Computed values

At the rev-vdW-DF2 level, Co(Me-amd)2 adsorbed on Co/Si-terminated CoSi(100) precovered with 2.6 Me-amd per nm² (1.56 nm² cell, Me-amd: N,N'-dimethylacetamidinate) (remark: the surface itself rearranges; the layer rearranges into a higher form than its reference, and a lower one may exist) shows a nearest surface Si distance from adsorbate Co of 2.21 Å, a shortest cobalt-cobalt bond from adsorbate to surface of 2.44 Å, a nearest surface Co distance from adsorbate N of 1.97 Å, a nearest surface Si distance from adsorbate N of 1.91 Å, a maximum Co–N bond distance in the adsorbate of 2.16 Å and a maximum C–N bond distance in the adsorbate of 1.46 Å.